First-principles data

According to rev-vdW-DF2, AuGaO2 (P4mm) has an average v_F of 2.217 10⁵ m/s.
According to optB88-vdW, AgGaSeTe (#99) has an average v_F of 5.497 10⁵ m/s.
According to PBEsol, PtCoOSe (#160) (+1.6% biaxial strain in the (0001) plane, other dimensions held) has an average v_F of 3.241 10⁵ m/s, an energy relative to the unstrained structure of 5.266 meV/atom and an average in-plane stress (tensile positive) of 4.420 GPa.
According to LDA, InGaNSb (#156) (-1% biaxial strain in the (0001) plane) (remark: doubtful) has an average v_F of 4.410 10⁵ m/s and an energy relative to the unstrained structure of 2.028 meV/atom.
According to PBE, B2 IrAl (Pm-3m) (at 2 GPa) has an average v_F of 3.831 10⁵ m/s.
According to r2SCAN, ω-Ta (P6/mmm) has an average v_F of 4.864 10⁵ m/s.
According to WC, Hg (#191) (-1.6% uniaxial strain along [0001]) has an average v_F of 10.75 10⁵ m/s.
According to rev-vdW-DF2, HgGeNP (#187) (on the lattice of HgSiNP) (remark: doubtful) has an average v_F of 2.731 10⁵ m/s.
At the LDA level, V3Ge (Pm-3m) (on the lattice of Nb3Ge) (remark: doubtful) shows an average v_F of 1.642 10⁵ m/s.
According to PBE, Cu3Au-type PdAu3 (remark: doubtful) has an average v_F of 8.430 10⁵ m/s.
According to PBE, L21 MnRh2Ti (remark: doubtful) has an average v_F of 3.513 10⁵ m/s.
At the revTPSS level, CaGe2 (#65) (remark: doubtful) shows an average v_F of 7.716 10⁵ m/s.